DFT results

When Al(001)/Ge(001) contact with an interfacial H interstitial (sheet concentration of 1.55×10¹⁴ atoms/cm²) is calculated with DFT (r2SCAN) (remark: an idealized interface; this method failed its lab check), the energy difference, interstitial in the Ge interior minus principal interface site is 1.19 eV, the ΔE (interface interstitial minus main interface site) is 0.00 eV, the ΔE(X_Al, interface) vs. main interface site is -0.07 eV and the energy difference, interstitial in the Al interior minus principal interface site is 0.31 eV.
When S substituting for Sb at the InAs/GaSb(001) heterointerface (sheet concentration of 1.33×10¹⁴ atoms/cm²) is calculated with hybrid DFT (HSE06), the substitutional impurity energy on the antimony site in the bulk region of GaSb, referenced to the principal interface site is 0.29 eV and the relative energy E_rel at the antimony site in the 1st atomic plane of GaSb (main interface site taken as zero) is 0.00 eV.
When NiSi(010)/Si(001) interface with Sc substituted for Ni (sheet concentration of 1.69×10¹⁴ atoms/cm²) is calculated with DFT (r2SCAN) (remark: another sort of site lies lower; a lone dopant may differ; an idealized interface; this method failed its lab check), the energy difference, interstitial in the Si interior minus principal interface site is 2.64 eV, the energy difference ΔE (Ni site in the 2nd NiSi atomic plane minus main interfacial site) is 0.00 eV, the energy relative to the main interface site (Ni site, third atomic layer of NiSi) is 0.24 eV, the energy relative to the main interface site (Si site, third atomic layer of NiSi) is -0.40 eV, the substitutional impurity energy on the nickel site in the bulk region of NiSi, referenced to the principal interface site is 1.77 eV and the substitutional impurity energy on the silicon site in the bulk region of NiSi, referenced to the principal interface site is 0.47 eV.
We ran DFT (r2SCAN) on As- or P-site Te at the In₀.₅Ga₀.₅As-on-InP(001) interface (sheet concentration of 1.43×10¹⁴ atoms/cm²) and found that its substitutional impurity energy on the phosphorus site in the bulk region of InP, referenced to the principal interface site is 0.11 eV, its relative energy (P-site substitution in the 6th InP atomic layer vs. main interfacial site) is 0.10 eV, its energy difference ΔE when replacing P in the fourth InP atomic layer, measured from the main interface site is 0.07 eV, its energy difference ΔE (P site in the 2nd InP atomic plane minus main interfacial site) is 0.03 eV, its relative energy E_rel at the arsenic site in the 1st atomic plane of In₀.₅Ga₀.₅As (main interface site taken as zero) is 0.00 eV and its substitutional impurity energy on the arsenic site in the bulk region of In₀.₅Ga₀.₅As, referenced to the principal interface site is -0.09 eV.
When interstitial F at the Ge/Si(001) interface (sheet concentration of 1.69×10¹⁴ atoms/cm²) is calculated with hybrid DFT (HSE06), the energy difference, interstitial in the Si interior minus principal interface site is 0.08 eV, the ΔE (interface interstitial minus main interface site) is 0.00 eV and the energy difference, interstitial in the Ge interior minus principal interface site is 0.09 eV.
When Sn in place of Al, Ga or In at the interface of In0.5Al0.5P on In0.5Ga0.5P(001) (1.55×10¹⁴ per cm²) is calculated with hybrid DFT (HSE06), the substitutional impurity energy on the gallium site in the bulk region of In₀.₅Ga₀.₅P, referenced to the principal interface site is -0.02 eV, the energy difference ΔE when replacing Ga in the fourth In₀.₅Ga₀.₅P atomic layer, measured from the main interface site is 0.01 eV, the energy difference ΔE (Ga site in the 2nd In₀.₅Ga₀.₅P atomic plane minus main interfacial site) is 0.00 eV and the substitutional impurity energy on the indium site in the bulk region of In₀.₅Al₀.₅P, referenced to the principal interface site is 0.00 eV.
When interfacial sulfur impurity on silicon lattice sites, epitaxial CoSi₂(111) on Si(111), type A (sheet concentration of 1.95×10¹⁴ atoms/cm²) is calculated with hybrid DFT (HSE06) (remark: a nearly equal site gives another shift; the contact is strongly strained; a lone dopant may differ; an idealized interface; the same calculation in r2SCAN failed its lab check), the energy difference ΔE for Si-site substitution in bulk-like Si, measured from the main interface site is 0.26 eV, the dopant energy on the Si lattice site in the third Si atomic layer from the interface, relative to the primary interface site is 0.30 eV, the site energy w.r.t. the main interface site (substitutional, 1st Si atomic layer) is 0.23 eV, the relative energy E_rel at the silicon site in the 1st atomic plane of CoSi₂ (main interface site taken as zero) is 0.00 eV, the energy difference ΔE (Co site in the 2nd CoSi₂ atomic plane minus main interfacial site) is -0.30 eV and the substitutional impurity energy on the silicon site in the bulk region of CoSi₂, referenced to the principal interface site is 0.08 eV.
When Pt in place of Ti at the interface of TiN(111) on 4H-SiC(0001) (3.05×10¹⁴ per cm²) is calculated with hybrid DFT (HSE06) (remark: the contact is strongly strained; a lone dopant may differ; an idealized interface; the same calculation in r2SCAN failed its lab check on Si and Ge), the energy difference ΔE (Ti site in the 2nd TiN atomic plane minus main interfacial site) is 0.00 eV and the substitutional impurity energy on the titanium site in the bulk region of TiN, referenced to the principal interface site is -0.17 eV.
When interstitial H at the Au(001)/InP(001) interface (sheet concentration of 1.43×10¹⁴ atoms/cm²) is calculated with DFT (r2SCAN) (remark: an idealized interface; this method failed its lab check on Si and Ge), the interstitial energy in the InP interior with respect to the main interface site is 1.39 eV, the ΔE (interface interstitial minus main interface site) is 0.00 eV, the energy difference ΔE for Au-site substitution in bulk-like Au, measured from the main interface site is 0.70 eV and the energy difference, interstitial in the Au interior minus principal interface site is 0.62 eV.
When La substituting for Ni at the NiSi(001)/Si(001) interface (sheet concentration of 1.12×10¹⁴ atoms/cm²) is calculated with DFT (r2SCAN) (remark: another sort of site lies lower; the contact is strongly strained; an idealized interface; this method failed its lab check), the energy difference ΔE for Si-site substitution in bulk-like Si, measured from the main interface site is 4.13 eV, the ΔE (interface interstitial minus main interface site) is -0.39 eV, the ΔE(X_Ni, interface) vs. main interface site is 0.00 eV, the energy difference ΔE (Si site in the 2nd NiSi atomic plane minus main interfacial site) is -0.32 eV, the energy difference ΔE when replacing Ni in the fourth NiSi atomic layer, measured from the main interface site is 0.39 eV and the substitutional impurity energy on the nickel site in the bulk region of NiSi, referenced to the principal interface site is 3.94 eV.
We ran hybrid DFT (HSE06) on the GeO₂/Ge(001) heterojunction with B replacing an interfacial Ge atom (sheet concentration of 1.55×10¹⁴ atoms/cm²) (remark: energies inside the insulator are largely the cost of charging the slab; a lone dopant may differ; an idealized interface; this method failed its lab check) and found that its energy difference ΔE for Ge-site substitution in bulk-like Ge, measured from the main interface site is 2.44 eV and its ΔE(X_Ge, interface) vs. main interface site is 0.00 eV.
We ran DFT (r2SCAN) on Er₃Si₅(112̄1)/Si(001) contact with Ga dopant atoms on interfacial Si sites (sheet concentration of 1.69×10¹⁴ atoms/cm²) (remark: an idealized interface; this method failed its lab check) and found that its energy difference ΔE for Si-site substitution in bulk-like Si, measured from the main interface site is 1.03 eV, its ΔE (substituting for Si in Si atomic layer 7, with respect to the main interfacial site) is 0.99 eV, its dopant energy on the Si lattice site in the third Si atomic layer from the interface, relative to the primary interface site is 0.78 eV, its site energy w.r.t. the main interface site (substitutional, 1st Si atomic layer) is 0.27 eV, its relative energy E_rel at the silicon site in the 1st atomic plane of Er₃Si₅ (main interface site taken as zero) is 0.21 eV and its energy relative to the main interface site (Si site, third atomic layer of Er₃Si₅) is 0.00 eV.